When the (11-20) surface of BaMg2Zn2Ge2 (R-3m) (11.2 Å film) is calculated with r²SCAN, the WF is 3.3 eV.
When Ga2 Ir1(10-10) surface (P-62m) (18.4 Å thick layer) is calculated with HSE, the WF is 4.8 eV.